With SevenNet-0 (machine-learned potential), we obtain for Ag3 Br3 Cs2 I2 (C2/m) a cell volume per atom of 39.2 Å3/atom. Calculations on Ag3 Ba1 O6 Pb2 (C2/m) with MACE-MPA-0 (machine-learned potential) yield a cell volume per atom of 17.0 Å3/atom. Calculations on Hf6CoGa2 (P-62m) (at 8 GPa) with PBEsol yield a cell volume per atom of 17.5 Å3/atom. With r²SCAN+rVV10+SOC, we obtain for BaSrSbBr (R3m) a cell volume per atom of 38.8 Å3/atom.